{"formula": "ordered AgInSe0.5Te1.5", "sg": "C2", "xc": "PET-MAD-S 1.6+D3(BJ) (machine-learned potential)", "bulk modulus [GPa]": 44}
{"formula": "wurtzite BeO", "sg": "P63mc", "case": "+1.5% uniaxial strain along [0001]", "measured": "unstrained BeO (wurtzite, P63mc): electronic permittivity 2.95", "xc": "PBE", "mean electronic relative permittivity": 3.100}
{"formula": "Al3Nb3N8", "sg": "Pm", "xc": "HSE06", "computed band gap [eV]": 1.94}
{"formula": "CoNiSi2", "sg": "Pmn21", "case": "-1% biaxial strain in the (001) plane", "xc": "PBEsol", "lattice constant a [Å]": 3.091, "lattice constant b [Å]": 5.128, "lattice constant c [Å]": 5.784, "density [g/cm³]": 6.295, "mean distance to the nearest neighbour [Å]": 2.248, "shortest distance from Co to its first shell of neighbours [Å]": 2.262}
{"formula": "RbScTiO4", "sg": "I4mm", "xc": "MACE-MPA-0 (machine-learned potential)", "lowest optical phonon at the zone centre (negative if imaginary) [cm⁻¹]": -247.4}
{"formula": "HfTiN", "sg": "Cmmm", "case": "+2.4% uniaxial strain along [001]", "xc": "PET-OMat-S (machine-learned potential)", "volume [Å³ per atom]": 14.1}
{"formula": "ordered W0.5Mo0.5SeTe", "sg": "P3m1", "case": "+1.5% biaxial strain in the (0001) plane", "xc": "rVV10", "volume [Å³ per atom]": 24.4}
{"formula": "B2 AuZn", "sg": "Pm-3m", "case": "at 5 GPa", "xc": "LDA", "density of states within about 0.2 eV of the Fermi level [states/eV per atom]": 0.234, "mean Fermi velocity [10⁵ m/s]": 14.61}